Simulation summary

When monoclinic SnSi2O6 (C2) (uniaxially strained by +2% along [100], zero transverse strain) is calculated with DFT-LDA, the mean nearest-neighbor separation is 1.654 Å, the smallest first-neighbour distance of silicon is 1.615 Å and the maximum first-shell Si–neighbour separation r_max is 1.633 Å.

We ran GGA-PBE on Co2Ge (Pnma) (-2.25% uniaxial strain along [100], other dimensions held) and found that its mean nearest-neighbor separation is 2.367 Å, its smallest first-neighbour distance of cobalt is 2.350 Å and its maximum first-shell Co–neighbour separation r_max is 2.745 Å.

We ran GGA-PBEsol on a two-dimensional crystal of CuSnO2 (εxx = +2%, other strain components zero, x ∥ shortest lattice vector) and found that its mean nearest-neighbor separation is 2.006 Å, its thickness d from the bottommost to the topmost atom is 1.488 Å, its smallest first-neighbour distance of oxygen is 1.919 Å and its maximum first-shell O–neighbour separation r_max is 1.951 Å.

We ran GGA-PBE on tetragonal CaMgSn2 (P4/mmm) (lattice fixed to that of CaZnSn2) and found that its mean nearest-neighbor separation is 3.255 Å and its average distance from the Mg site to its 12 nearest neighbors is 3.263 Å.

When monoclinic IrPt3Si4 (Pm) (-2.25% (001) biaxial strain, out-of-plane dimension fixed) is calculated with GGA-PBE, the mean nearest-neighbor separation is 2.406 Å, the smallest first-neighbour distance of iridium is 2.397 Å and the maximum first-shell Ir–neighbour separation r_max is 2.926 Å.

We ran r2SCAN meta-GGA on orthorhombic Nb2CSi (Pmmn) (lattice fixed to that of Zr2CSi) and found that its mean nearest-neighbor separation is 2.323 Å and its average distance from the Nb site to its first coordination shell is 2.450 Å.

We ran GGA-PBEsol on monoclinic ordered Sn0.5Ge0.5Te (Cm) (sheared by +1.2% between the [001] and [010] axes) and found that its mean nearest-neighbor separation is 2.918 Å, its smallest first-neighbour distance of tin is 3.042 Å and its maximum first-shell Sn–neighbour separation r_max is 3.239 Å.

When orthorhombic AlB3N3As (Imm2) (lattice fixed to that of AlB3N3P) is calculated with rev-vdW-DF2, the mean nearest-neighbor separation is 1.545 Å and the average distance from the As site to its 3 nearest neighbors is 1.927 Å.

When monoclinic HfZrSi2O8 (Pm) (lattice fixed to that of HfZrTi2O8) is calculated with r2SCAN meta-GGA, the mean nearest-neighbor separation is 1.739 Å and the average distance from the Si site to its 5 nearest neighbors is 1.711 Å.

When rhombohedral ordered Al0.2Sc0.8N (R-3m) (+2% (0001) biaxial strain, out-of-plane dimension fixed) is calculated with r2SCAN meta-GGA, the mean nearest-neighbor separation is 2.228 Å, the smallest first-neighbour distance of aluminum is 2.160 Å and the maximum first-shell Al–neighbour separation r_max is 2.160 Å.

We ran GGA-PBE on a two-dimensional crystal of Be2SnSe6O and found that its mean nearest-neighbor separation is 2.233 Å, its thickness d from the bottommost to the topmost atom is 3.391 Å, its lattice parameter a is 6.429 Å and its average distance from the Be site to its first coordination shell is 2.332 Å.

We ran PBE+D3(BJ) on tetragonal CuGaF2Cl2 (P4mm) (lattice fixed to that of CuInF2Cl2) and found that its mean nearest-neighbor separation is 2.162 Å.

When ZrCuSi2 (P4/nmm) (-3% biaxial strain in the (001) plane, other dimensions held) is calculated with r2SCAN meta-GGA, the mean nearest-neighbor separation is 2.482 Å, the smallest first-neighbour distance of copper is 2.358 Å and the maximum first-shell Cu–neighbour separation r_max is 2.529 Å.

When rhombohedral Al4As3 (R-3m) (lattice fixed to that of Sn4As3) is calculated with GGA-PBEsol, the mean nearest-neighbor separation is 2.706 Å and the average distance from the Al site to its first coordination shell is 2.790 Å.

When 10H-SiC (P3m1) (uniaxially strained by -3.6% along [0001], zero transverse strain) is calculated with GGA-PBEsol, the mean nearest-neighbor separation is 1.850 Å, the smallest first-neighbour distance of carbon is 1.848 Å and the maximum first-shell C–neighbour separation r_max is 1.875 Å.

We ran GGA-PBE on hexagonal ordered Ge1.5Si1.5N4 (P-6) (uniaxially strained by +2% along [0001], zero transverse strain) and found that its mean nearest-neighbor separation is 1.791 Å, its smallest first-neighbour distance of germanium is 1.858 Å and its maximum first-shell Ge–neighbour separation r_max is 1.884 Å.

We ran GGA-PBEsol on orthorhombic ordered Cu3Sn0.5Si0.5 (Pmm2) (uniaxially strained by +2.4% along [010], zero transverse strain) and found that its mean nearest-neighbor separation is 2.546 Å, its smallest first-neighbour distance of copper is 2.509 Å and its maximum first-shell Cu–neighbour separation r_max is 3.094 Å.

We ran GGA-PBEsol on rhombohedral Pt3IrAl4 (R3) (uniaxially strained by +2% along [0001], zero transverse strain) and found that its mean nearest-neighbor separation is 2.582 Å, its smallest first-neighbour distance of platinum is 2.584 Å and its maximum first-shell Pt–neighbour separation r_max is 3.056 Å.

We ran GGA-PBE on orthorhombic WGe2SiO8 (Immm) (+2.4% (001) biaxial strain, out-of-plane dimension fixed) and found that its mean nearest-neighbor separation is 1.899 Å, its smallest first-neighbour distance of oxygen is 1.844 Å and its maximum first-shell O–neighbour separation r_max is 2.043 Å.

We ran rev-vdW-DF2 on rhombohedral Ta2Si3C3Sn2 (R3m) (lattice fixed to that of Ge2Si3C3Sn2) and found that its mean nearest-neighbor separation is 2.164 Å and its average distance from the Ta site to its first coordination shell is 2.722 Å.

We ran GGA-PBE on a two-dimensional crystal of WHfTe4 (both in-plane lattice constants changed by +1.5%) and found that its mean nearest-neighbor separation is 2.801 Å, its thickness d from the bottommost to the topmost atom is 3.809 Å, its smallest first-neighbour distance of tungsten is 2.783 Å and its maximum first-shell W–neighbour separation r_max is 2.795 Å.

When monoclinic ordered Mg0.5Zn0.5O (Cm) (sheared by +3% between the [100] and [010] axes) is calculated with GGA-PBE, the mean nearest-neighbor separation is 1.990 Å, the smallest first-neighbour distance of zinc is 1.994 Å and the maximum first-shell Zn–neighbour separation r_max is 2.022 Å.

We ran GGA-PBEsol on NbSn2 (Fddd) (+2.4% uniaxial strain along [001], other dimensions held) and found that its mean nearest-neighbor separation is 2.886 Å, its smallest first-neighbour distance of niobium is 2.829 Å and its maximum first-shell Nb–neighbour separation r_max is 2.976 Å.

We ran GGA-PBEsol on rhombohedral ordered InP0.5Sb0.5 (R3m) (sheared by +3% between the [1-100] and [11-20] axes) and found that its mean nearest-neighbor separation is 2.634 Å, its smallest first-neighbour distance of phosphorus is 2.537 Å and its maximum first-shell P–neighbour separation r_max is 2.649 Å.

We ran GGA-PBEsol on a two-dimensional crystal of HfVS2Se2 and found that its mean nearest-neighbor separation is 2.441 Å, its thickness d from the bottommost to the topmost atom is 3.091 Å, its lattice parameter a is 3.452 Å, its lattice parameter b is 5.990 Å and its average distance from the V site to its 6 nearest neighbors is 2.450 Å.

We ran GGA-PBEsol on rhombohedral Ga5Al2P2As5 (R3m) (lattice fixed to that of In5Al2P2As5) and found that its mean nearest-neighbor separation is 2.540 Å and its average distance from the Ga site to its 4 nearest neighbors is 2.555 Å.

We ran GGA-PBEsol on MgZn4Se3Te2 (R3m) (on the lattice of MgCd4Se3Te2) and found that its mean nearest-neighbor separation is 2.620 Å and its average distance from the Zn site to its 4 nearest neighbors is 2.678 Å.

When t-ZrO2 (sheared by +1.12% between the [110] and [001] axes) is calculated with GGA-PBEsol, the mean nearest-neighbor separation is 2.073 Å, the smallest first-neighbour distance of oxygen is 2.073 Å and the maximum first-shell O–neighbour separation r_max is 2.075 Å.

When monoclinic Hf2Ti2Si3Ge (Pm) (sheared by +1.8% between the [001] and [010] axes) is calculated with GGA-PBE, the mean nearest-neighbor separation is 2.556 Å, the smallest first-neighbour distance of germanium is 2.551 Å and the maximum first-shell Ge–neighbour separation r_max is 2.898 Å.

We ran GGA-PBEsol on rhombohedral Co3PtSi4 (R3) (sheared by +2.4% between the [0001] and [1-100] axes) and found that its mean nearest-neighbor separation is 2.340 Å, its smallest first-neighbour distance of platinum is 2.406 Å and its maximum first-shell Pt–neighbour separation r_max is 2.808 Å.

When tetragonal Pb8Sb4OH2 (I4/mmm) (lattice fixed to that of Ba8Sb4OH2) is calculated with GGA-PBEsol, the mean nearest-neighbor separation is 2.592 Å and the average distance from the Pb site to its first coordination shell is 2.577 Å.

When orthorhombic HfSi3CGe3 (Pmm2) (-3% (100) biaxial strain, out-of-plane dimension fixed) is calculated with GGA-PBEsol, the mean nearest-neighbor separation is 2.139 Å, the smallest first-neighbour distance of hafnium is 2.142 Å and the maximum first-shell Hf–neighbour separation r_max is 2.142 Å.